Computed values

[HSE06 ΔSCF on r2SCAN+rVV10 geometries] am-SiO2 with a surface OH concentration of 4.1 per nm², O atom (in a molecule with no bond to the surface; bonded to H and C; accepting 2 H bonds from O, donating an H bond to O) of intact adsorbed tBuOH, 0.69 nm⁻² coverage (remark: not checked against measurements; one small patch, and a learned potential made the glass; the surface is metastable, as it has a lower form): core-level O 1s binding-energy shift (relative to O bonded to H and C in gaseous tBuOH) = 0.44 eV
[r2SCAN ΔSCF] amorphous indium-zinc oxide (1:2 In:Zn), O atom (neighbours Zn at 1.95 Å (which has 4 O), Zn at 2.03 Å (4 O), Zn at 2.06 Å (4 O), In at 2.18 Å (6 O)), defect-free, melt-quenched sample 6 (remark: not checked against measurements; a learned potential made the glass): XPS chemical shift ΔE_b of the O 1s level relative to its mean in the defect-free film = 0.30 eV
[HSE06 ΔSCF on r2SCAN geometries] amorphous gallium-zinc oxide (1:1 Ga:Zn), hydroxyl's O at interstitial H (charge +1) (remark: a learned potential made the glass; without the cell's charged background, about 0.2 eV higher per unit of positive charge; some sites include a lasting rearrangement of the glass): O 1s XPS binding-energy shift from the element's average in the defect-free film (mean over the 5 sites 3-fold coordinated by Zn) = 1.64 eV
[HSE06 ΔSCF] a-Al2O3/a-In3GaZn2O8 stack, O atom (bonded to 1 Ti at 1.74 Å, 1 Al at 1.97 Å and 1 In at 2.44 Å; bonded to the added Ti; 0.7 Å into the amorphous In3GaZn2O8 from the interface) at Ti on In's site with added H (charge +2; 1.9 Å into the amorphous In3GaZn2O8 from the interface) in a stack (remark: atoms' shifts narrowly missed their lab check; one small model of the interface): ΔE_B(O 1s) relative to the same atom in the defect-free system = 0.99 eV
[r2SCAN ΔSCF] amorphous InGaZnO_x (In/Ga/Zn molar ratio 5/1/6), hydroxyl's O at interstitial H (charge -1; with two electrons trapped on metals) (remark: a learned potential made the glass; without the cell's charged background, about 0.2 eV higher per unit of positive charge; most sites may ionize in a larger cell; some sites aren't minima in HSE06; most sites include a lasting rearrangement of the glass; most sites are probably less stable than at charge +1): O 1s BE shift vs. the defect-free film's O mean (average of 31 sites) = 1.09 eV, O 1s binding energy minus its mean over O atoms in the defect-free film, lowest of 31 sites = 0.04 eV, O 1s core-level shift (CLS) from the mean O 1s BE of the defect-free film, maximum across 31 sites = 2.41 eV, site-averaged oxygen 1s core-electron binding energy shift (ΔCEBE) for the 6 sites bonded to 2 indium and 1 zinc atoms, relative to the oxygen mean in the defect-free film = 1.27 eV, avg. ΔBE(O 1s) (4 sites bonded to 1 In + 1 Ga + 1 Zn, vs. mean O BE of the defect-free film) = 1.46 eV, site-averaged oxygen 1s core-electron binding energy shift (ΔCEBE) for the 8 sites bonded to 1 indium and 1 zinc atoms, relative to the oxygen mean in the defect-free film = 0.61 eV
[r2SCAN ΔSCF on r2SCAN+rVV10 geometries] Ta(110) (clean surface), O atom (bonded to H and C, and to 2 Ta of the surface) of intact adsorbed HCOOH, 0.81 nm⁻² coverage (remark: not checked against measurements): O 1s BE shift (adsorbate-free surface WF added, ref. O bound to H and C in HCOOH gas) = -1.64 eV, initial-state part of the O 1s shift (relative to O bonded to H and C in gaseous HCOOH, after adding the adsorbate-free surface's work function) = 2.17 eV, final-state (screening) part of the O 1s shift (relative to O bonded to H and C in gaseous HCOOH, after adding the adsorbate-free surface's work function) = -3.81 eV
[HSE06 ΔSCF on r2SCAN geometries] amorphous InGaZnO_x (In/Ga/Zn molar ratio 1/2/1), O atom (of a hydroxyl; neighbours Ga at 1.99 Å (which has 5 O), Zn at 2.25 Å (4 O), In at 2.28 Å (6 O); H at 1.003 Å; 1.0 Å from the defect) at interstitial H (charge +1; as a hydroxyl; nearest metals Zn at 2.3 Å, In at 2.4 Å, Ga at 2.6 Å, In at 2.6 Å and Ga at 2.8 Å) (remark: a learned potential made the glass; without the cell's charged background, about 0.2 eV higher per unit of positive charge): XPS chemical shift ΔE_b of the O 1s level relative to its mean in the defect-free film = 0.97 eV
[PBEsol ΔSCF on HSE06 geometries] a-HfO2/a-InGa3Zn2O8 stack, O atom (bonded to 1 H at 0.97 Å and 1 Ga at 1.88 Å with an angle of 107°; bonded to the added H; 6.2 Å into the amorphous InGa3Zn2O8 from the interface) at an O vacancy with added 2 H (charge +4; 6.2 Å into the amorphous InGa3Zn2O8 from the interface) in a stack (remark: atoms' shifts narrowly missed their lab check; one small model of the interface; includes a wider rearrangement of the stack; atoms move off their sites; the passivant doesn't stay bonded at the defect): O 1s binding energy shift relative to the average inside the defect-free amorphous InGa3Zn2O8 = 1.01 eV, O 1s core-level shift in the initial-state approximation, relative to the average for atoms inside the amorphous InGa3Zn2O8 in the absence of the defect = 0.48 eV, core-hole screening part of the oxygen 1s XPS peak shift from the mean position inside the defect-free amorphous InGa3Zn2O8 layer = 0.53 eV
[r2SCAN ΔSCF on r2SCAN+rVV10 geometries] clean p(2×2)-reconstructed Si0.5Ge0.5(100) surface with asymmetric dimers, O atom (bonded to O, and to Ge of the surface) of intact adsorbed O2, 0.82 nm⁻² coverage (remark: not checked against measurements; one random arrangement of the alloy; at best metastable, as a reacted form is lower; less sure, as electrons probably drifted into a level that the hole pulls down): O 1s BE shift from O with 2 bonded H neighbors in H2O vapor = -3.94 eV, final-state component ΔE_final of the O 1s shift from O bonded to 2 H in H2O gas = -5.17 eV
[HSE06 ΔSCF] a-SiO2/a-InGaZnO4 stack, O atom (bonded to 1 O at 1.45 Å and 2 Zn at 1.99 to 2.04 Å; bonded to the added O; 2.5 Å into the amorphous InGaZnO4 from the interface) at interstitial O (charge 0; 1.7 Å into the amorphous InGaZnO4 from the interface) in a stack (remark: atoms' shifts narrowly missed their lab check; one small model of the interface): ΔE_B(O 1s) relative to the same atom in the defect-free system = 1.35 eV
[r2SCAN ΔSCF] monoclinic zirconia (P2_1/c, No. 14), Cl_O-Sc_Zr complex, charge 0, on the O site with 3 Zr at 2.05 to 2.16 Å, atom: O with 3 Zr at 2.15 to 2.26 Å and 1 Sc at 2.20 Å, 2.2 Å from the defect (remark: such values missed their lab check): O 1s core-level shift relative to the same site in the perfect crystal = -0.31 eV, O 1s binding energy minus its site-averaged value in the defect-free lattice = -0.09 eV, O 1s initial-state CLS vs. the equivalent site in defect-free bulk = -0.28 eV, final-state contribution to the O 1s core-level shift relative to the same site in the perfect crystal = -0.03 eV
[r2SCAN ΔSCF on HSE06 geometries] SiO2 on the polar planes of GaN, O atom (bonded to 1 Si at 1.58 Å and 1 Ga at 1.85 Å with an angle of 115°; 2.6 Å from the defect's centre; 1.4 Å into the amorphous SiO2 from the interface at the N face (000-1) of GaN) at an O vacancy (charge 0; 1.7 Å into the amorphous SiO2 from the interface at the N face (000-1) of GaN) in a stack (remark: atoms' shifts narrowly missed their lab check; one small model of the interface): O 1s binding energy shift relative to the average inside the defect-free amorphous SiO2 = -1.66 eV
[LAK ΔSCF on r2SCAN geometries] amorphous indium-zinc oxide (1:5 In:Zn), O atom (neighbours Zn at 1.99 Å (which has 4 O), Zn at 2.00 Å (4 O), In at 2.09 Å (4 O), In at 2.23 Å (5 O); 2.73 Å from the defect) at interstitial H (charge -1; as H on metal; nearest metals In at 1.8 Å, Zn at 2.7 Å, In at 2.8 Å, Zn at 2.9 Å and Zn at 2.9 Å) (remark: not checked against measurements; a learned potential made the glass; usually not the lowest form at this charge; includes a lasting rearrangement of the glass; without the cell's charged background, about 0.2 eV higher per unit of positive charge): XPS chemical shift ΔE_b of the O 1s level relative to its mean in the defect-free film = 0.39 eV
[r2SCAN ΔSCF on HSE06 geometries] 4H-SiC(11-20)/SiO2 interface structure, O atom (bonded to 3 Si at 1.84 to 1.86 Å; 0.3 Å from the defect's centre; 2.5 Å into the 4H-SiC from the interface) at a C vacancy (charge +2; 2.2 Å into the 4H-SiC from the interface) in a stack (remark: atoms' shifts narrowly missed their lab check; one small model of the interface; atoms move off their sites; includes this model's interface dipole): O 1s binding energy shift relative to the average inside the defect-free amorphous SiO2 = 1.67 eV
[PBEsol ΔSCF on r2SCAN geometries] α-tin monoxide (P4/nmm, No. 129), Y_Sn-Y_Sn complex, charge 0, atom: O with 2 Y at 2.10 to 2.17 Å, 1 Sn at 2.31 Å and 1 O at 2.70 Å, part of the defect (remark: such values missed their lab check): change in oxygen 1s binding energy from its perfect-crystal value = -0.68 eV
[r2SCAN ΔSCF on r2SCAN+rVV10 geometries] bare Cu(111), O atom (bonded to H and O, and to Cu of the surface) of intact adsorbed HO2, coverage 1.14 per nm² (remark: not checked against measurements; at best metastable, as a reacted form is lower): E_B(O 1s) + Φ(adsorbate-free surface) − E_B(O 1s of O bonded to 2 H in gas-phase H2O) = -3.11 eV, O 1s binding-energy shift excluding final-state relaxation, with the pre-adsorption surface work function added (reference: O bonded to 2 H in gas-phase H2O) = 2.63 eV, final-state (FS) term of the O 1s CLS (ref. O bound to 2 H in H2O gas, adsorbate-free surface WF added) = -5.74 eV